Computed values

compound & symmetry & case & theory & remark & result \\
\hline
Mn diffusion along the Σ27 (115)[1-10] symmetric tilt grain boundary in fcc Cu & - & - & RPBE & the same calculation in r2SCAN missed its lab check; may depend on the cell's width & change in diffusion activation energy from bulk to boundary (direction of lowest activation energy) -0.29 eV; minimum Q$_{gb}$ plus segregation energy, relative to lattice diffusion -0.47 eV \\
Si0.5Ge0.5(100)-(2×1), with one H on each dimer atom & - & etch step (*Si)Ge(OH)3 + H2O(g) + H2O(g) → *SiH + Ge(OH)4(g) + H2O(g) (H2O breaking the last Ge-Si back bond, with a second H2O as the proton's relay; once the site has reacted with 2 H2O), at the Ge that starts bonded to O at 1.78, O at 1.79, O at 1.80 and Si at 2.40 Å, whose 2.40 Å bond breaks, 1.22 nm² cell & RPBE//r²SCAN+rVV10 & r2SCAN+rVV10 missed its lab check on barriers; one random arrangement of the alloy; the relay never takes the proton & reaction barrier measured from the adsorbed initial state 2.13 eV; E(TS) − E(separated reactants) 1.67 eV \\
Zr(NEtMe)4 adsorbed on bare In0.5Ga0.5As(110) & - & associative (non-dissociative) adsorption at 0.51 nm⁻² & ωB97M-V//r²SCAN+rVV10 & the same calculation in r2SCAN+rVV10 missed its lab check; the alloy is an ordered stand-in & adsorption energy (negative if bound) -2.24 eV \\
Ru(0001) with a quarter monolayer of atomic oxygen adsorbed at hcp hollows in a (2×2) arrangement & - & C atom (bonded to 2 H, N and C; C-N 1.47 Å, C-C 1.52 Å) of intact adsorbed Hf(NEtMe)4, 0.57 nm⁻² coverage & RPBE ΔSCF on r²SCAN+rVV10 geometries & not checked against measurements & core-level C 1s binding-energy shift (relative to C bonded to 2 H, N and C in gaseous Hf(NEtMe)4, after adding the adsorbate-free surface's work function) -0.29 eV \\
amorphous Ga-Zn oxide (Ga:Zn = 1:2) & - & O atom (bonded to 1 Ga and 2 Zn; 3.29 Å from the defect) at an O vacancy with one H 3.9 Å away (charge -1; as H on metal; the missing O was bonded to 4 Zn; the metals nearest to the vacant site are Zn at 1.6 Å, Zn at 1.8 Å, Zn at 1.9 Å, Zn at 2.1 Å and Zn at 2.9 Å) & HSE06 on r²SCAN geometries & such values missed their lab check; a learned potential made the glass; it may ionize in a larger cell; metals trap two of the electrons, and in HSE06 such forms are almost never as stable as charge +1 & electric quadrupole coupling constant C_Q of the O-17 nucleus -5.96 MHz \\
(101) surface of α-cristobalite SiO$_{2}$ bearing 2.4 trimethylsiloxy and 2.4 OH groups per square nanometer & - & C atom (in a molecule with no bond to the surface; bonded to 3 H and N; one of 4 alike) of intact adsorbed Mo(NtBu)2(NMe2)2, 0.61 nm⁻² coverage & r²SCAN ΔSCF on r²SCAN+rVV10 geometries & not checked against measurements; one of several forms of this termination & core-level C 1s binding-energy shift relative to C bonded to 3 H and N in gaseous Mo(NtBu)2(NMe2)2 -0.85 eV; initial-state part of the C 1s shift (relative to C bonded to 3 H and N in gaseous Mo(NtBu)2(NMe2)2) -0.07 eV; final-state (screening) part of the C 1s shift (relative to C bonded to 3 H and N in gaseous Mo(NtBu)2(NMe2)2) -0.78 eV \\
pristine (001) facet of m-HfO$_{2}$ & - & surface O atom (bonded to Hf, and to W of the adsorbate; 1.1 Å above the adsorbate-free surface's top heavy atom) beside intact adsorbed WF6, 0.95 nm⁻² coverage & PBEsol ΔSCF on r²SCAN+rVV10 geometries & its lab check passed, but had no case like this; the surface is metastable, as it has a lower form; at best metastable, as a reacted form is lower; a bond of the surface opens; less sure, as electrons probably drifted into a level that the hole pulls down & O 1s core-level binding energy (CLBE, from the surface's pre-adsorption vacuum level, aligned to one measured peak) 537.97 eV; XPS chemical shift of O 1s from the substrate component 1.79 eV \\
GaP & - & O$_{\mathrm{P}}$-N$_{\mathrm{P}}$ complex, charge +1, Cs symmetry, local vibrational mode: the 6th highest of 6, in a phonon gap & DFT (r2SCAN) & - & fraction of the mode's kinetic energy localized on the defect's O atom 0.63; kinetic energy fraction of the mode localized on a Ga neighbor at 2.01 Å from the defect O 0.06; mode KE fraction on one Ga at 2.02 Å from defect O (higher of 2 values) 0.06; lower of the kinetic energy distribution (KED) fractions for the 2 gallium atoms 2.02 Å from the defect's oxygen 0.06; displacement angle θ relative to ⟨111⟩ (defect O) 1 ° \\
gaseous CuCp(N2) & - & name: (cyclopentadienyl)(dinitrogen)copper & G0W0@ωB97X-D3(BJ)//ωB97X-D3(BJ) & not checked against measurements & binding energy of occupied level 13 counted down from the HOMO, degenerate levels counted once 22.0 eV; binding energy of occupied level 14 counted down from the HOMO, degenerate levels counted once 26.5 eV; binding energy of occupied level 15 counted down from the HOMO, degenerate levels counted once 35.4 eV \\
GaN & - & N$_{\mathrm{i}}$-Sc$_{\mathrm{Ga}}$ complex, charge +2, spin 1/2, about Cs symmetry, nucleus: N with 3 Ga at 1.92 to 1.96 Å and 1 Sc at 2.03 Å, 2.8 Å from the atom with the most spin, mean of 2 alike & hybrid DFT (HSE06) & - & ¹⁴N A-tensor eigenvalue of smallest magnitude 1.50 MHz; ¹⁴N HFC principal value A$_{ii}$ (second largest in magnitude) 1.53 MHz; A(¹⁴N) principal value (largest in magnitude) 4.64 MHz; core-polarization correction to the ¹⁴N Fermi-contact hyperfine coupling -0.87 MHz \\
reaction SiH$_{3}$Cl* → SiH$_{3}$* + Cl* on Si-terminated PtSi(011) (axes b < a < c) precovered with 5.1 F per nm² & - & lateral cell area: 1.58 nm² & harmonic transition-state theory on rev-vdW-DF2 & this method missed its lab check on clean surfaces' barriers & decadic logarithm of the forward rate coefficient in s⁻¹ at 200 °C -3.5; decadic logarithm of the forward rate coefficient in s⁻¹ at 300 °C -0.9; decadic logarithm of the forward rate coefficient in s⁻¹ at 400 °C 0.9; decadic logarithm of the reactive sticking coefficient at 300 °C in the absence of blocking by the layer -13.6 \\
free-standing rock-salt (Fm-3m) MgO(100) slab with 8 cation layers & - & 2×2 surface unit cell, area 35 Å², HF adsorbed on both sides, 4 on each & r²SCAN+rVV10 & not checked against measurements & average bond length d$_{avg}$ between surface OH and its 4 coordinating cations 2.12 Å; average Bader charge per surface OH group with 4 cation neighbors -0.85 e \\
perovskite modification of NaTaO$_{3}$ & - & (001) film, +2% epitaxial strain, P1 structure & r²SCAN+rVV10 & not checked against measurements & average length of the bonds to sodium 2.599 Å; d$_{min}$ of Na bonds 2.379 Å; effective number of nearest neighbors around Na 8.5; greatest distance of any Na atom from its ideal site 0.18 Å; average length of the bonds to tantalum 1.986 Å; d$_{min}$ of Ta bonds 1.939 Å \\
argutite (GeO$_{2}$) & - & migration of the Au interstitial, path: the lowest for long-range travel along one line, charge +1 & DFT (r2SCAN) & not checked against measurements & lowest principal component of the activation elastic dipole tensor, transition state minus the orientation average of the ground state (positive if the crystal expands) -11.4 eV; intermediate principal component of the activation elastic dipole, saddle point minus orientation-averaged ground state (positive if it expands the crystal) -3.2 eV; max. principal value of the migration dipole tensor, transition state minus orientational average of the ground state (> 0 for expansion) 1.8 eV \\
Ge(100)-(2×1), with one H on each dimer atom & - & etch step (*Ge)2(*GeH)GeBr + Br(g) → (*Ge)2GeBr2 + *GeH• (Br• breaking the Ge-Ge dimer bond), 1.28 nm² cell & r²SCAN+rVV10 & - & bond length of the newly formed Ge–Br bond in the product state 2.39 Å \\
the reaction HfHCpN* → HfCpN* + H* on Hf/N-terminated HfN(100) & - & - & harmonic transition-state theory on optB88-vdW//rev-vdW-DF2 & the same calculation in rev-vdW-DF2 missed its lab check on barriers & decadic logarithm of the forward rate coefficient in s⁻¹ at 200 °C 0.2; decadic logarithm of the forward rate coefficient in s⁻¹ at 300 °C 2.5; decadic logarithm of the forward rate coefficient in s⁻¹ at 400 °C 4.1; lg(k$_{rev}$/s⁻¹) at 300 °C, site-normalised, unit coverages 8.9 \\
t-HfO$_{2}$ (P42/nmc) with 3.12% N on the anion sites and 1.56% compensating O vacancies (per O site) & - & Hf$_{32}$O$_{61}$N$_{2}$ cell, energetically most favorable orientation of this phase when held to the polar phase's (001) plane at 0% equibiaxial strain & DFT (r2SCAN) & the same calculation in r2SCAN+rVV10 missed its lab check; the tetragonal cell is distorted, and is tetragonal only on average & ε$_{r}$^S (static, mean) 29.2; strain-clamped static relative permittivity normal to the film, fourfold axis perpendicular to the film normal 30.2; smallest principal component of the clamped static dielectric tensor 20.0; intermediate principal static dielectric constant (strain-clamped) 30.2; largest eigenvalue of the static dielectric tensor at fixed strain 37.2 \\
dissociation of adsorbed HCHO into adsorbed CH$_{2}$ and O on CH$_{2}$CHCHCH$_{2}$-precovered Mo(110) (1.8 CH$_{2}$CHCHCH$_{2}$ per nm²) & - & lateral cell area: 1.12 nm² & optB88-vdW//rev-vdW-DF2 & the same calculation in rev-vdW-DF2 missed its lab check on clean surfaces' barriers; the layer has a lower arrangement that the search missed; any barrier to entering the layer is left out & E$_{a}$,app (from the gas-phase reactant) -1.94 eV \\
MoN & Pnma, No. 62 & Br$_{\mathrm{i}}$, alternative low-energy site, Br kicks out a host N atom and occupies its site, coordinated by 6 Mo and 9 N, 0.12 Å from the nearest ideal N position, with host N displaced off-lattice & DFT (r2SCAN) & not checked against measurements; the small cell strains the interstitial, raising its energy & relative energy E$_{rel}$ with respect to the site most favoured by r2SCAN (Br with 6 Mo and 8 N neighbours, host N pushed off its lattice site, no zero-point correction) 0.17 eV \\
sphalerite (ZnS) & - & Pd$_{\mathrm{Zn}}$ & r²SCAN with HSE06 band edges & - & ZPL (h⁺ capture at q = -1) 1.81 eV; Franck-Condon shift d$_{FC}$ for capture of a hole by a center of charge -1 0.28 eV; average vibrational quantum for hole capture by a center of charge -1 28 meV; Huang–Rhys factor (lower bound) for hole capture in the -1 charge state 10.2; classical energy barrier for hole capture by multiphonon emission at charge -1 2.06 eV; FWHM at 300 K of the luminescence from hole capture by a centre of charge -1 0.30 eV \\
near-interface P_C in SiO$_{2}$/4H-SiC (polar faces) & - & SiC side of interface 1 between Si-face 4H-SiC(0001) and SiO$_{2}$, depth 1.2 Å, site with bonds to 4 Si & hybrid DFT (HSE06) & one site in one model & total spin magnetization in charge state +1 0.00 μ_B; nearest-neighbor distance of the P atom, to Si, charge state +1 2.164 Å; IAO charge on the phosphorus atom (q = +1) -0.22 e \\
amorphous In-Zn oxide (In:Zn = 2:1) & - & O atom (bonded to 1 In and 3 Zn at 1.99 to 2.14 Å), defect-free, quenched sample 4 & LAK on r²SCAN geometries & such values missed their lab check; a learned potential made the glass & electric quadrupole coupling constant C_Q of the O-17 nucleus 5.20 MHz \\
Si(111) with a full monolayer of F, one bound to each top Si atom & - & Cl atom (in C2H6AlCl; bonded to Al, and to Si of the surface) of reacted AlMe2Cl (turned into C2H6AlClF (with F from the slab, on Si)), 0.87 nm⁻² coverage & PBEsol ΔSCF on r²SCAN+rVV10 geometries & not checked against measurements; an idealized termination; other products may be lower & ΔE$_{B}$(Cl 2p3/2) relative to gaseous Me2AlCl, Cl bonded to Al 0.54 eV \\
Ta$_{2}$C & P-3m1, No. 164 & vacancy-mediated migration of Os, Ta-site species + V_Ta pair, chemical-potential range cut off by elemental precipitation or spontaneous vacancies, stability against other compounds not imposed & RPBE on r²SCAN geometries & the same calculation in r2SCAN missed its lab check; diffusion in real samples may be far faster & activation energy of diffusion with equilibrium vacancies, Ta-rich 7.87 eV; activation energy of diffusion with equilibrium vacancies, C-rich 6.88 eV \\